Computed values

crystal & symmetry & theory & result \\
\hline
Rh2InGe & Pmmn & r2SCAN meta-GGA & stiffness matrix element C$_{11}$ 181 GPa; stiffness matrix element C$_{12}$ 119 GPa; stiffness matrix element C$_{13}$ 136 GPa; stiffness matrix element C$_{22}$ 271 GPa; stiffness matrix element C$_{23}$ 101 GPa; stiffness matrix element C$_{33}$ 184 GPa \\
TlYMgCl6 & P-31c & r2SCAN+rVV10 shifted to the HSE06 gap & lowest photon energy with direct absorption coefficient α$_{dir}$ ≥ 1 μm⁻¹ 5.58 eV; calculated offset of the absorption onset above the band gap 0.22 eV; lowest photon energy with direct absorption coefficient α$_{dir}$ ≥ 10 μm⁻¹ 5.73 eV; optical absorption coefficient for vertical transitions at a wavelength of 589 nm 0.00 per μm; ideal solar cell efficiency η (thickness L = 0.5 μm, direct absorption) 0.0 % \\
CsNb(PO4)2 & C2/m & r2SCAN meta-GGA & magnitude of the Nb quadrupole coupling constant 21.4 MHz; highest ν$_{NQR}$(Nb) 3.38 MHz; EFG tensor eigenvalue V$_{zz}$ for P -5.40 ×10²¹ V/m²; EFG asymmetry parameter η at the P site 0.15 \\
Tl$_{2}$NiNp$_{3}$O$_{12}$ & C2/m & r2SCAN meta-GGA & saturation magnetization 0.11 T \\
Y$_{2}$Pd$_{5}$Ge$_{2}$ & P4/mmm & r2SCAN meta-GGA & bulk modulus B 131 GPa \\
Hf$_{2}$AsN & P6$_{3}$/mmc & r2SCAN meta-GGA & number of 5d electrons per hafnium atom in filled states 2.7; occupied Hf 5d band center relative to the Fermi level -3.60 eV; number of 4s electrons per arsenic atom in filled states 1.5; occupied As 4s band center relative to the Fermi level -11.86 eV; number of 4p electrons per arsenic atom in filled states 3.7; occupied As 4p band center relative to the Fermi level -3.69 eV \\
C18H20Cl6N2Si2 & P-1 & r2SCAN+rVV10 & energy above the convex hull 148 meV per atom; E$_{coh}$ per atom 4.72 eV per atom; mass per unit volume 1.54 g cm⁻³ \\
Sr2B5O9Cl & Pnn2 & r2SCAN meta-GGA & number of 2p electrons per boron atom in filled states 1.1; occupied B 2p band centre relative to the VBM -5.02 eV; number of 2p electrons per oxygen atom in filled states 5.0; occupied O 2p band centre relative to the VBM -2.84 eV; number of 3p electrons per chlorine atom in filled states 5.8; occupied Cl 3p band centre relative to the VBM -1.44 eV \\